Simulation summary

[r2SCAN] Bi₆WO₁₂ (R3̄, #148), (101̄0) surface, Bi-terminated, with BiO (out of BiO₂), half a layer of O, O (out of BiO₂) and BiO₂ beneath: E_surf = 0.31 J/m^2
[r2SCAN] PuIn3 (Pm-3m), (110) surface, ending in half a plane of PuIn over 2 In: E_surf = 1.07 J/m^2
[r2SCAN] strontium carbide-II (C2/c, #15), (111̄) surface, Sr-terminated, with C beneath: E_surf = 0.99 J/m^2
[r2SCAN] Na₂PtC₂ (P3̄m1, #164), (112̄0) surface, Na₂PtC₂-terminated, with Na₂PtC₂ beneath: E_surf = 0.51 J/m^2